| formula | system | method | remark | result |
|---|---|---|---|---|
| non-crystalline SiO₂ with 4.1 surface OH groups per square nanometer | reaction OH* + Hacac → acac* + H2O (Hacac = acetylacetone (enol)), 1.45 nm² supercell, gas pressure 10 Pa | transition-state theory on optB88-vdW//r²SCAN+rVV10 | not checked against measurements; one patch of a glass that a learned potential made; the slab has a lower form | Ea,des of the gaseous product at 250 °C (Arrhenius) 0.33 eV; log10 of the desorption rate constant of the gaseous product in s⁻¹ at 250 °C 12.8 |
| P4mm KNbO₃(001) slab between two NbO₂-terminated SrNbO₃(001) electrodes held at the same potential | 17 cation planes thick, ending in KO, cubic perovskite SrNbO3 strained to fit the film, abrupt single-domain model, polarity named as it started, planes counted from the interface that the polarization points away from | r²SCAN+rVV10 | not checked against measurements; the film lost most of its polarization as it relaxed | plane-resolved DOS at E = EF in cation plane no. 13 0.0087 per eV per cation; plane-resolved DOS at E = EF in cation plane no. 14 0.54 per eV per cation; plane-resolved DOS at E = EF in cation plane no. 15 0.0066 per eV per cation; plane-resolved DOS at E = EF in cation plane no. 16 0.51 per eV per cation; plane-resolved DOS at E = EF in cation plane no. 17 0.0037 per eV per cation |